YSc4AlN6 in C2/m, monoclinic, (100) face, t_film = 9.5 Å by r²SCAN (remark: doubtful: the cell's symmetry or starting geometry may have kept it from a lower structure) => calculated smallest direct gap 0.866 eV